DFT results

In-Ga-Zn oxide (amorphous, 1:3:2 metal atomic ratio), Zn atom (bonded to 4 O; to 3 O without the defect; 3.20 Å from the defect) at an O vacancy (charge +2; the missing O was bonded to 3 Ga; nearest metals Ga at 2.3 Å, Ga at 2.6 Å, Ga at 2.8 Å, Ga at 2.8 Å and Zn at 2.9 Å) / LAK on r2SCAN geometries (remark: such values missed their lab check; a learned potential made the glass) / QCC C_Q for Zn-67: 38.4 MHz
pristine am-Al2O3 surface, Cl atom (in Cl3Ti; bonded to Ti; Cl-Ti 2.17 Å) of reacted TiCl4 (split into Cl3Ti (on Al and O) and Cl (on Al)), coverage 0.90 per nm² / PBEsol ΔSCF on r2SCAN+rVV10 geometries (remark: not checked against measurements; one small patch, and a learned potential made the glass; other products may be lower) / ΔEB(Cl 2p3/2) relative to Ti-bonded Cl in TiCl4 gas: -0.78 eV
unsupported 4-cation-layer (101) slab cleaved from ferroelectric o-Hf0.5Zr0.5O2 (Pca21), polar axis c, Hf and Zr in alternate planes, with 1 × (OH⁻ added on the positive face and H⁺ added on the negative face) per 37 Å² cell / HSE06 on r2SCAN+rVV10 geometries (remark: this method missed its lab check; sensitive to the arrangement of H; the k-mesh can miss a band edge) / ionization energy from the bulk VBM at the positive polar surface: 6.92 eV / ionisation energy I from bulk Ev at the surface with negative bound charge: 7.07 eV
sodium–tungsten neutral-atom pair in isolation, lowest electronic state found, relative to the separate atoms / scalar-relativistic ωB97M-V (remark: not checked against measurements; lacks spin-orbit coupling, which matters here) / interaction energy ΔE_int at 0.9 Å: 143.9 eV / interaction energy ΔE_int at 1 Å: 95.13 eV / interaction energy ΔE_int at 1.1 Å: 63.35 eV / interaction energy ΔE_int at 1.2 Å: 41.90 eV / interaction energy ΔE_int at 1.3 Å: 28.00 eV / interaction energy ΔE_int at 1.4 Å: 18.81 eV
pristine (100) surface of TiN, HfCl4 adsorbed on a full inhibitor layer of bis(dimethylamino)dimethylsilane (bound by SiMe2(NMe2)2 → SiC4H12N* + C2H6N*; 1.1 per nm²), 1.78 nm² cell, gas at 10 Pa / transition-state theory on optB88-vdW//r2SCAN+rVV10 (remark: not checked against measurements; its electronic state is in doubt; with estimated vibrations) / log10 of the equilibrium fractional coverage by the intact molecule at 250 °C, ignoring reactions: 0.0
NiSi2 (Fm-3m), free-standing 1.66 nm diameter [110] nanowire, 63 atoms per repeat, as Ni21Si42 / r2SCAN (remark: not checked against measurements) / excess energy with respect to bulk at 0 K: 0.293 eV per atom / energy relative to bulk, normalised to the nominal surface area (T = 0 K): 1.50 J/m2
an adlayer of CH3 on Al/Co-terminated CoAl(110), 0.91 nm² cell / optB88-vdW//rev-vdW-DF2 (remark: not checked against measurements) / mean energy of adsorption per adsorbed species at 9.9 nm⁻² (more negative = stronger binding, zero = unbound): -1.67 eV / mean energy of adsorption per adsorbed species at 11.0 nm⁻² (more negative = stronger binding, zero = unbound): -1.49 eV
4H-SiC (P63mc), interstitial F, 4H polytype, charge -1, C3v symmetry / r2SCAN (remark: further local modes may be missing) / average distance between the defect F atom and 3 neighboring Si atoms: 1.866 angstrom / net spin magnetic moment: 0 μ_B
short-circuited CoSi2(001)/Hf0.5Zr0.5O2(001)/CoSi2(001) capacitor with a ferroelectric Pca2_1 film and Co-terminated electrodes, 8 cation planes thick, ordered alloy, fluorite-type CoSi2 strained to fit the film, abrupt single-domain model, polarization counted from cubic fluorite, polarized from bottom to top, with one O moved from the film's outermost layer into the electrode at the bottom interface, one per 53 Å², neutral cell / r2SCAN+rVV10 (remark: not checked against measurements; the electrode is strained by up to 5.1%) / distance from the moved O to the nearest O (after relaxation): 2.50 Å / distance from the moved O to the nearest Co (after relaxation): 1.82 Å
tetragonal PtPb2 (I4/mcm, No. 140), r2SCAN structure / r2SCAN / ballistic conductance per unit area across the (001) plane: 0.441 ×10¹⁵ S/m² / ballistic conductance per unit area across the (100) plane: 0.597 ×10¹⁵ S/m² / ballistic conductance per unit area across the (110) plane: 0.598 ×10¹⁵ S/m² / ballistic conductance per unit area across the (101) plane: 0.510 ×10¹⁵ S/m² / ballistic conductance per unit area across the (111) plane: 0.536 ×10¹⁵ S/m²
W(110) with 8.0 O per nm² on its terrace, etch step *WO + *O → WO2(g) (the W is an adatom, and takes O from the terrace), 1.13 nm² cell / transition-state theory on RPBE//r2SCAN+rVV10 (remark: not checked against measurements; the products lie above the transition state) / log10(k [s⁻¹]) of the activated step at 25 °C: 6.6 / log10(k [s⁻¹]) of the activated step at 250 °C: 9.1 / log10(k [s⁻¹]) of the activated step at 600 °C: 10.4
bare Ru(0001) versus methylated amorphous SiO2 (SiOCH model) with 2.8 Si-CH3 per nm² and 1.4 OH per nm², initial uptake of tricarbonyl(trimethylenemethane)ruthenium after the inhibitor pentanenitrile (100 Pa; a layer with a one-molecule gap in each cell wherever it stays), precursor at 10 Pa / transition-state theory on optB88-vdW//r2SCAN+rVV10 (no better than guessing on published processes) (remark: r2SCAN+rVV10 missed its lab check on sticking probabilities; first steps on ideal surfaces, not a film's selectivity; one patch of a glass that a learned potential made; the limits are for a further step that takes 1 s or no time; the slab may have a lower form; this approach missed its lab check on selectivity; uptake on Ru(0001) may be too high; uptake on SiOCH may be too low) / lower bound on the base-10 logarithm of the uptake rate on Ru(0001) relative to SiOCH at 350 °C: 7.0 / upper estimate of log10 of the uptake rate on Ru(0001) relative to SiOCH at 350 °C: 10.5
a-SiO2 (4.1 OH/nm²), etch step (*O)SiF3 + FNO(g) → *ONO + SiF4(g) (FNO breaking the last Si-O back bond; once the site has reacted with 2 HF), at the Si that starts bonded to F at 1.56, F at 1.57, F at 1.57 and O at 1.60 Å, whose 1.60 Å bond breaks, 1.45 nm² cell / HSE06-D3(BJ)//r2SCAN+rVV10 with a ωB97M-V cluster correction (remark: not checked against measurements; one patch of a glass that a learned potential made; one site of one small amorphous model; the surface is metastable, as it has a lower form) / initial-state adsorption energy Ead (negative for binding): -0.35 eV / energy of the separated products relative to the separated reactants: 0.06 eV / reaction energy from separated reactants to adsorbed products: -0.04 eV / desorption energy E_des of the volatile product: 0.10 eV
CuAl2 (I4/mcm), Br trapped at a vacancy of Cu, Br next to 6 Al and 2 Cu, one Al atom moved from its own site to a site of Cu, including the vacancy's formation, Br taken from HBr with release of H2, removed Cu referred to the pure element / r2SCAN (remark: not checked against measurements) / solution energy without ZPE correction: 3.07 eV / ZPE-corrected solution energy: 3.07 eV
antipolar orthorhombic HfO2 (space group Pbca) with substitutional silicon at 6.25% of cation sites and charge-uncompensated vacancies at 3.12% of O sites, stress-free, one quasi-random Hf30Si2O62 cell / HSE06 on r2SCAN+rVV10 geometries (remark: not checked against measurements) / energy referenced to the polar Pca21 structure: 6.9 meV per formula unit
the reaction cyclo[C(C(C)(CH))CCC(CH3)(O)CHCH]* + O* → cyclo[C(C(C)2)CCC(CH3)(O)CHCH]* + OH* on Ru(10-11) / optB88-vdW//rev-vdW-DF2 (remark: not checked against measurements) / surface reaction energy ΔE, each adsorbate in its own cell: 0.84 eV